Calculated properties

r2SCAN-D4//ωB97X-D3(BJ) run on FeF + F⁻ channel of DEA to gaseous FeF2 (remark: not checked against measurements; a ground state's spin is unsure) finished: thermodynamic threshold (T = 0 K) = 2.46 eV
DFT-HSE06 run on interstitial H near the interface of SiO2 on the polar faces of 4H-SiC, 2.4 Å into the 4H-SiC from interface 2, the C face, (000-1), of 4H-SiC against SiO2, bonded to 1 C + 1 Si at charge +1, bonded to 1 C at charge -1 (remark: one site in one model) finished: spin-only total magnetic moment of the supercell, charge state +1 = 0.00 μ_B, closest-neighbor bond length of the H atom, to C, charge state +1 = 1.076 Å, IAO atomic charge of H for the defect in charge state +1 = 0.12 e
DD-r2SCAN run on monoclinic zirconia in P2_1/c, #14, O–Si defect pair (O_i–Si_Zr), lowest-energy configuration for each charge state (remark: not checked against measurements) finished: V_rel (q = 0) = 0.0 Å3, biaxial strain coefficient of the formation energy, (001) plane, tensile strain positive, charge state q = 0 = 48 meV/%, strain derivative of the defect formation energy under uniaxial tension along [100], charge state 0 = -16 meV/%
scalar-relativistic r2SCAN run on isolated neutral Mg–Ar atom pair, most stable electronic state found within the spin-unrestricted approach finished: number of excess majority-spin electrons at a distance of 1.8 Å = 0.00, number of excess majority-spin electrons at a distance of 2 Å = 0.00, number of excess majority-spin electrons at a distance of 2.2 Å = 0.00, number of excess majority-spin electrons at a distance of 2.4 Å = 0.00, number of excess majority-spin electrons at a distance of 2.6 Å = 0.00, number of excess majority-spin electrons at a distance of 2.8 Å = 0.00